- atomic O adsorbed on fluorinated anatase TiO2(001), with 4.7 terminal F per nm², surface concentration 0.78E14 cm-2: rev-vdW-DF2//r2SCAN+rVV10 (remark: not checked against measurements; the real surface's reconstruction is left out) adsorption energy E_ads (negative = exothermic) -2.32 eV, adsorption energy referenced to half a gas-phase O2 molecule 0.76 eV
- reaction dmap* → CH3N(CH2)CH2CH(CH3)O* + H* on Ni-terminated δ-Ni2Si(100) (axes b < a < c), dmap: 1-dimethylamino-2-propoxide: harmonic transition-state theory on RPBE//rev-vdW-DF2 log10(kf/s⁻¹) at 200 °C 1.9, log10(kf/s⁻¹) at 300 °C 3.8, log10(kf/s⁻¹) at 400 °C 5.2, log10 of the backward rate constant in site⁻¹ s⁻¹ at 300 °C and unit coverages 7.2
- polar orthorhombic (Pca21) HfO2 with Ce on 6.25% of the cation sites, (111) film at -2% biaxial strain, one quasi-random Hf30Ce2O64 cell, uniform polarization reversal with the polar and spacer layers swapping roles: HSE06 on r2SCAN+rVV10 geometries calculated band-gap energy (at the transition state) 4.20 eV
- C (Fd-3m), F on C's site, charge -1, spin 1, about C3v symmetry, nucleus: C with 4 C at 1.48 to 1.56 Å, 1.48 Å from the atom with the most spin, mean of 6 alike: hybrid DFT (HSE06) isotropic HFCC for ¹³C -10.7 MHz, b(¹³C) (where A∥ = a + 2b) 0.63 MHz, net unpaired spin inside the atomic Voronoi polyhedron -0.005 electrons, integrated s spin density inside the atomic PAW sphere -0.003 electrons, p-projected spin magnetization within the atom's PAW sphere -0.013 electrons
- clean dimer-reconstructed Si(001)-2×1, four dimers per supercell, reaction SiH3CH3(g) → SiH2CH3* + H* (dissociative adsorption) at the two atoms of one dimer (bare Si and bare Si), 1.18 nm² simulation cell: r2SCAN+rVV10 bond distance of the new Si-Si bond in the product state 2.34 Å, formed H-Si bond length in the final state (FS) 1.49 Å
- the gas-phase dissociative electron attachment e⁻ + Al(OH)2 → Al(OH) + OH⁻: PBE0-D3(BJ)//ωB97X-D3(BJ) (remark: not checked against measurements) 0 K thermochemical threshold energy 1.78 eV
- bare cubic TaN(100), distorted, C atom (in C4F6; bonded to F and 2 C; one of 2 alike) of reacted octafluorocyclobutane (split into C4F6 (on Ta) and 2 × F (on Ta)), coverage 0.65 per nm²: r2SCAN+rVV10 (remark: the thin slab distorts; the surface is metastable, as it has a lower form; other products may be lower) bond distance R(C–F) 1.29 Å, minimum C–C bond length 1.35 Å, C-C bond length (max) 1.49 Å, perpendicular height above the outermost heavy atom of the adsorbate-free substrate 3.5 Å
- an isolated pair of neutral As and Sb atoms, lowest electronic state found, spin-unrestricted: scalar-relativistic LDA (remark: unlike r2SCAN's) difference between the numbers of majority- and minority-spin electrons at 0.4 Å 0.00, difference between the numbers of majority- and minority-spin electrons at 0.5 Å 2
- reaction Ru(PhEt)(chd)* + O* → Ru(PhEt)* + cyclo[CH(O)CH2CH2CHCHCH]* on Ru(10-15), PhEt: ethylbenzene, chd: 1,3-cyclohexadiene: rev-vdW-DF2 (remark: this method puts whole depositions too far uphill; a bond is so stretched that an adsorbate may be little more than its pieces) surface reaction energy ΔE, each adsorbate in its own cell 0.50 eV
- La-atom interstitial in amorphous SiCN:H film material with hydrogen concentration of 39 at.%, EF = Eg/2 above the VBM: HSE06 on r2SCAN geometries (remark: not checked against measurements; the glass is a bond-switching model) q of the most stable charge state 1 e
- the gas-phase ligand exchange Ru(C2H5)Cp(CO)2 + AlH(CH3)2 → RuHCp(CO)2 + Al(C2H5)(CH3)2: ωB97M-V//ωB97X-D3(BJ) (remark: not checked against measurements) H(TS) − H(separated reactants) at 298 K on the singlet (S = 0) surface 107.3 kJ mol⁻¹
- substitutional defect H_Te in an unsupported 2H-MoTe2 sheet one monolayer thick: r2SCAN+rVV10 (remark: such values missed their lab check) ε(1+/0) − Ev 0.21 eV, Ec − ε(1+/0) 0.97 eV, vacuum-referenced (+1/0) charge transition level -4.87 eV, ε(0/1−) − Ev 0.91 eV, Ec − ε(0/1−) 0.26 eV, vacuum-referenced (0/-1) charge transition level -4.16 eV
- non-crystalline In-Zn oxide of metal composition In:Zn = 1:1, Zn atom (bonded to 4 O; 3.48 Å from the defect) at an O vacancy holding one H (charge -1; as H on metal; the missing O was bonded to 2 In and 1 Zn; nearest metals In at 1.6 Å, In at 1.8 Å, Zn at 2.3 Å, In at 3.2 Å and In at 3.3 Å): DFT (r2SCAN) (remark: such values missed their lab check; a learned potential made the glass; the structure isn't a minimum in HSE06; it may ionize in a larger cell; metals trap two of the electrons, and in HSE06 such forms are almost never as stable as charge +1) ⁶⁷Zn quadrupolar coupling constant C_Q -22.8 MHz, ηQ 0.88
- amorphous organosilicate dielectric (SiCOH) with a CH2 bridge fraction of 0.25 (model composition Si32C16O48H32), reaction Si-O + NH3 → Si-NH2 + H-O of one molecule with one Si-O bond, local geometry of one site selected for a low transition state: Si–O 1.62 Å, Si–O–Si 162°, 4 O nearest neighbours at the attacked Si, 2 Si at the leaving O: r2SCAN+rVV10 (remark: the glass is a bond-switching model) zero-point vibrational energy correction for the pre-reactive complex with respect to the separated molecule and glass 0.13 eV, zero-point correction to ETS, with the free gas and the empty glass as reference 0.07 eV, zero-point energy correction to the reaction energy (relative to the free gas and the empty glass) 0.08 eV
- SiO2 layer on the (001) surface of silicon, O atom (bonded to 2 Si at 1.63 Å with an angle of 128°; 3.2 Å from the defect's centre; 2.1 Å into the amorphous SiO2 from the interface) at an O dangling bond (backed by one Si) with Cl in place of the O (charge 0; 4.0 Å into the amorphous SiO2 from the interface) in a stack: HSE06 ΔSCF (remark: atoms' shifts narrowly missed their lab check; one small model of the interface) O 1s binding energy shift with respect to the same atom without the defect -0.29 eV
- amorphous Ta2O5 film surface with an areal OH density of 4.7/nm², reaction C5H7O2* + H* → Hacac at a full inhibitor layer of acetylacetone (enol) (bound by Hacac + OH* → C5H7O2* + H2O; 3.1 per nm²), 1.27 nm² periodic slab model: optB88-vdW//r2SCAN+rVV10 (remark: r2SCAN+rVV10 missed its lab check on layers' densities and losses; one patch of a glass that a learned potential made; other bonds change too; the slab has a lower form) reaction energy to the separated products 1.24 eV
- clean RuAl(110) slab, surface Al atom (bonded to 6 Ru and 3 Al, and to N of the adsorbate; 0.1 Å above the adsorbate-free surface's top heavy atom) beside reacted Sn(NMe2)4 (split into C6H18N3Sn (on Al and Ru) and C2H6N (on Al and Ru)), areal coverage of 1.00 per square nanometer: r2SCAN+rVV10 (remark: other products may be lower) minimum bond distance r_min(Al–Ru) 2.50 Å, maximum bond distance r_max(Al–Ru) 2.75 Å, minimum Al–Al bond length 2.94 Å, Al-Al bond length (max) 3.01 Å, substrate–adsorbate bond distance d(Al–N) 1.96 Å
- pristine wurtzite ZnO(10-10), Hf atom (in C6H18HfN3; bonded to 3 N, and to 2 O of the surface) of the adsorbed product of the step Hf(NMe2)4 → Hf(NMe2)3* + NMe2*, areal coverage of 0.75 per square nanometer: HSE06 ΔSCF on r2SCAN+rVV10 geometries (remark: its lab check passed, but had no case like this; its calibration, in a metal, may not carry over; the product may have lower forms; less sure for a transition metal in a compound) Hf 4f7/2 core-level binding energy (CLBE, from the surface's pre-adsorption vacuum level, aligned to one measured peak) 21.22 eV
- titanium monosulfide (TiS) (P-6m2, hexagonal), r2SCAN-optimized geometry: r2SCAN + Boltzmann transport with a constant relaxation time (remark: this method missed its lab check on Hall coefficients for a constant mean free path; a component's sign depends on the scattering that is assumed) ordinary Hall coefficient R0 at 295 K in a weak field parallel to a (negative for electron-like carriers) 120 ×10⁻¹⁰ m³/C, RH (ordinary, B → 0, B ∥ c, T = 295 K, negative if electron-like) 67.4 ×10⁻¹⁰ m³/C, orientationally averaged weak-field ordinary Hall coefficient at 295 K 103 ×10⁻¹⁰ m³/C
- β-Si3N4(0001) with 6.0 surface NH2 and 6.0 surface NH species per square nanometre, reaction N-H* + SiMe3(NMe2) → N-SiMe2(NMe2)* + CH4 (first ligand exchange), 1.50 nm² simulation cell: transition-state theory on r2SCAN+rVV10 (remark: this method missed its lab check on barriers) lg(k/s⁻¹), adsorbed state → TS, at 100 °C -21.0, lg(k/s⁻¹), adsorbed state → TS, at 200 °C -14.3, lg(k/s⁻¹), adsorbed state → TS, at 300 °C -10.0, lg(k/s⁻¹), adsorbed state → TS, at 400 °C -6.9
- single Ru adatom on the Cu_0.75Zr_0.25 top layer of Cu(111): r2SCAN+rVV10 (remark: not checked against measurements; the adatom is metastable, as it's lower once it enters or rearranges the surface; the added element's arrangement is assumed) minimum activation energy for surface diffusion by hopping 0.348 eV, Ea for exchange with a surface atom 0.737 eV
- clean tungsten (110) surface, reaction Hf(NMe2)4 → C8H23HfN4* + H* (by C-H scission; Hf(NMe2)4 = tetrakis(dimethylamido)hafnium) at a full inhibitor layer of methanesulfonic acid (bound by MeSO3H → CH3SO3* + ½ H2; 6.1 per nm²), less one molecule per cell,, 1.48 nm² slab cell, gas phase at 10 Pa: transition-state theory on r2SCAN+rVV10 (remark: not checked against measurements; a lower path may exist; a product has no bond to the surface, and might desorb; an unconfirmed saddle; the inhibitors move aside, over an unknown barrier; with estimated vibrations) log10(k_−1/s⁻¹) for the reverse step at 250 °C 2.6
- DB_In (back bonds to 2 P + 1 O) near the Al2O3/InP interface on the In-terminated (001) face of InP, 0.4 Å into the InP from interface 2, the lower cation-terminated (001) face of InP against Al2O3, total charge 0, reaction: In-H → bare In + H in a nearby bond: HISS + transition-state theory with a kT/h prefactor (remark: one path at one site in one model; the bonds that change differ from those named; the products have a lower arrangement; not checked against measurements) log10 of the ZPE-corrected reverse rate constant in s⁻¹ at 125 °C 3.3, log10 of the ZPE-corrected reverse rate constant in s⁻¹ at 400 °C 7.5
- oxygen vacancy in 4:2:3 amorphous In-Ga-Zn oxide (In:Ga:Zn cation ratio), site-averaged: HISS (remark: a learned potential made the glass; not checked against measurements) Em,min for one vacancy hop, q = +2 0.62 eV